DFT results

ZrTi$_{2}$Sn$_{2}$Se$_{10}$ (zirconium titanium tin selenide), neutral V$_\text{Se}$ (next to 1 Sn and 2 Ti) in a sheet, 30-atom host supercell by PBEsol (remark: doubtful: the moment doesn't fit the electron count, so bands are partly filled on this k-mesh) → total magnetic moment per cell 1.333 μ_B, largest single-site spin moment (m$_{max}$) 0.265 μ_B
NbGe2 in P3212, V substituting for Nb, 1 in 9 by r2SCAN+SOC (remark: doubtful: it includes the strain energy of another functional's geometry) → energy of substitution 0.75 eV
tetragonal CsAuBr3 perovskite(100) surface in I4/mmm, d_slab = 15.3 Å by PBEsol → computed VBM–CBM gap 0.88 eV [lab value: bulk CsAuBr3 (distorted perovskite, I4/mmm): optical gap = 1.6 eV (optical reflectivity)]
MgCdZnS$_{3}$ (magnesium cadmium zinc sulfide) in Cm, neutral V$_\text{Cd}$, 36-atom host supercell by PBEsol (remark: doubtful: the moment doesn't fit the electron count, so bands are partly filled on this k-mesh) → total magnetic moment per cell 1.801 μ_B, largest single-site spin moment (m$_{max}$) 0.229 μ_B
Mg$_{2}$AuAg intermetallic in P4/mmm by HSE12s → density of states within about 0.4 eV of the Fermi energy 0.256 states/eV per atom
K$_{4}$In$_{3}$GaS$_{8}$ (potassium indium gallium sulfide) in P1 by PBEsol → hole conductivity effective mass (directional harmonic mean) 1.026 m_e, mixing energy relative to KInS$_{2}$ and KGaS$_{2}$ in the Pna21 structure 1.460 meV atom⁻¹
NiCuZnAl intermetallic in P4mm, Sn$_\text{Al}$, 1 of 8 replaced by LDA → density of states within about 0.4 eV of the Fermi energy 0.342 states/eV per atom
NiPdSi (nickel palladium silicide) in P$\bar{6}$2m by LDA (remark: doubtful: it includes the strain energy of another functional's geometry) → mixing energy relative to Pd$_{2}$Si and Ni$_{2}$Si in the P$\bar{6}$2m structure 115.2 meV atom⁻¹
Zn8SSe7 in P1, Fe substituting for Zn (site 3 of 6), 1 in 24 by PBEsol (remark: doubtful) → computed max. energy gap near E$_{F}$ 0.702 eV
Ni2Cu5Al in Pbam, neutral Al-on-Ni antisite, 32-atom cell by r2SCAN → density of states within about 0.4 eV of the Fermi energy 0.359 states/eV per atom
Ti3Ta2NbRu6 in I4/mmm, neutral Nb-on-Ta antisite, 24-atom cell, from the pure elements by r2SCAN → formation enthalpy 0.30 eV
Nb$_{2}$Se (niobium selenide) in C2/m, (1 0 0) slab, thickness t = 20.8 Å by vdW-DF-cx (remark: doubtful: it includes the strain energy of another functional's geometry) → surface energy per unit area 1.20 J/m²
Ta$_{3}$WMo$_{2}$N$_{4}$ (tantalum tungsten molybdenum nitride) in P4mm, neutral W$_\text{Mo}$ (14-fold site), 40-atom host supercell by MS-PBEl → density of states within about 0.4 eV of the Fermi energy 0.314 states/eV per atom
ordered VCl$_{1.5}$Br$_{1.5}$ in P$\bar{6}$2m, Mn$_\text{V}$, 1 of 6 replaced by MACE-MPA-0 (machine-learned potential) (remark: doubtful: it includes the strain energy of another functional's geometry) → energy of substitution 0.88 eV
V$_{2}$Ru intermetallic in P$\bar{3}$m1, (11$\bar{2}$0) slab, thickness t = 8.4 Å by r2SCAN+D3(BJ)-ATM+SOC → surface energy per unit area 3.29 J/m²
NiFe$_{2}$Se$_{4}$ (nickel iron selenide) in C2/m, (0 0 1) slab, thickness t = 5.2 Å by PBEsol → density of states within about 0.2 eV of the Fermi energy 0.724 states/eV per atom, spin polarisation of the electronic states near the Fermi level 0.29 %, largest single-site spin moment (m$_{max}$) 0.194 μ_B